Calculated properties

| compound | symmetry | case | functional | remark | result | experiment |
|---|---|---|---|---|---|---|
| CuBa2LiO4 | P4/mmm | - | N12 | doubtful: the gap is so narrow that the bands may be inverted | electron effective mass 1.37 mₑ | - |
| MnBaP | P4/nmm | - | DFT-LDA | - | average volume per atom 23.5 A^3/atom | - |
| C18H10O2 | P21/c | - | rVV10 | without LO-TO splitting | highest phonon wavenumber at q = 0 (without LO–TO splitting) 3138 cm⁻¹ | - |
| TiMnAu4Zn2 | P4/mmm | - | PET-OMat-S (machine-learned potential) | - | E_f -0.26 eV atom⁻¹ | - |
| MnPdHf | I4mm | - | hybrid DFT (HSE06) | - | density of states within about 0.4 eV of the Fermi energy 0.463 states/eV per atom; largest single-site spin moment (m_max) 4.213 Bohr magnetons | - |
| C3HClTe3 | P21/c | - | r²SCAN+D3(BJ) | - | minimum distance from H to its nearest neighbors 1.084 Å; longest center-to-vertex distance in the H coordination polyhedron 1.084 Å | - |
| RhTi | P4/mmm | - | HSE12s | - | avg. Fermi velocity vF 5.470 10⁵ m/s | - |
| EuGe2-type BaSi2 | - | under uniaxial strain of -2% in the [1-100] direction | LAK | - | calculated band gap 0.00 eV | unstrained BaSi2 (orthorhombic): band gap 1.3 eV (polycrystal, resistivity vs temperature) |
| Ir3Ru | Pm-3m | - | OFR2 | - | average volume per atom 13.9 A^3/atom | - |
| Al2CuTi2 | R3m | under uniaxial strain of +1% in the [0001] direction | EAM (force field) | - | strain energy per atom 0.512 meV per atom; σ (uniaxial, tension positive) 0.996 GPa | - |
| VPt3 | P63/mmc | spins ferromagnetic | hybrid DFT (HSE06) | - | density of states within about 0.2 eV of the Fermi energy 0.603 states/eV per atom; spin polarization near the Fermi level 70.07 %; largest single-site spin moment (m_max) 1.568 Bohr magnetons | VPt3 (phase not stated): ordered moment 1 μB (for V, 1.7 K, atomically ordered) |
| Al4Ga2AsP5 | P3m1 | - | hybrid DFT (HSE06) | - | calculated minimum direct band gap 2.674 eV; harmonic mean of the directional hole effective masses 0.351 mₑ | - |
| U2RbKO6 | Fm-3m | - | PBEsol+SOC | - | largest single-site spin moment (m_max) 0.816 Bohr magnetons; maximum on-site orbital magnetic moment (absolute value) 0.916 Bohr magnetons | - |
| Sn2SO5 | P-421c | - | DFT (PBEsol) | without LO-TO splitting | highest phonon wavenumber at q = 0 (without LO–TO splitting) 1128 cm⁻¹ | - |
| Nb5Te4 | I4/m | uniaxial ε_[001] = +3%, ε⊥ = 0 | DFT (r2SCAN) | - | mean nearest-neighbor separation 2.862 Å; minimum distance from Nb to its nearest neighbors 2.858 Å; longest center-to-vertex distance in the Nb coordination polyhedron 3.018 Å | - |
| MoLaN3 | Ama2 | using the YMoN3 cell parameters | evGW0@r²SCAN | - | calculated band gap 2.12 eV | - |
| CuMo2Ti3 | P-3m1 | using the Ti3Ni2Cu cell parameters | DFT (PBEsol) | - | density of states within about 0.2 eV of the Fermi energy 0.823 states/eV per atom | - |
| WNa2Br6 | Fm-3m | - | hybrid DFT (HSE06) | - | E_f -0.88 eV atom⁻¹ | - |
| C8H6Se2 | P21/c | using the C8H6S2 cell parameters | TPSSh | - | calculated minimum direct band gap 3.010 eV | - |
| Zn5Se4Te | R3m | - | DFT (PBEsol) | - | E_f -0.59 eV atom⁻¹ | - |
| Pd2Si3Ge | Pn-3m | - | hybrid DFT (HSE06) | - | calculated band gap 0.00 eV | - |
| SrN6 | P21/m | under uniaxial strain of +1.5% in the [100] direction | DFT (PBEsol) | - | average volume per atom 14.1 A^3/atom | - |
| Mg2Si | Fm-3m | +0.8% uniaxial strain along [111] | PBEsol+D3(BJ) | - | strain energy per atom 0.967 meV per atom; σ (uniaxial, tension positive) 0.912 GPa | - |
| TiAg2Se3 | Cmc21 | - | MACE-MPA-0 (machine-learned potential) | - | E_f -0.54 eV atom⁻¹ | - |